r2SCAN+rVV10 gives the reaction GeH3* → GeH2* + H* (decomposition of an adsorbed fragment; the group's H moves to a surface Si atom that is three or more bonds from its site, and its Ge atom bonds to a surface P atom that is two bonds from its site) at the two atoms of one dimer (Si-GeH3 and Si-H) on otherwise clean Si(001)-2×1 with one P atom occupying the closest equivalent top site that is not bonded to the site (2.36 nm² cell) (remark: a bare dimer is flat rather than buckled in some state; a structure isn't fully relaxed) a zero-point correction to the activation barrier of -0.10 eV.

rev-vdW-DF2 predicts that the reaction AlH3(N(CH3)3)* → AlH2(N(CH3)3)* + H* on Al-terminated θ-CuAl2(001) precovered with 8.2 Cl per nm² (1.46 nm² cell) (remark: this method missed its lab check on clean surfaces' barriers; the surface itself rearranges; the saddle has no imaginary mode on a rigid slab; the layer rearranges into a higher form than its reference, and a lower one may exist) has an E$_a$ from the adsorbed reactant of 0.60 eV.